Calculated properties

We ran r2SCAN+rVV10 on N2H4 adsorbed on bare wurtzite ZnO(10-10) (coverage 0.75 per nm², intact) and found that its length of the shortest adsorbate-to-surface N-Zn bond is 2.13 Å, its min. d(H···O), H-bond with the adsorbed molecule's N-H as the donor is 1.82 Å, its largest change in N-N bond length on adsorption is 0.043 Å and its largest change in N-H bond length on adsorption is 0.031 Å.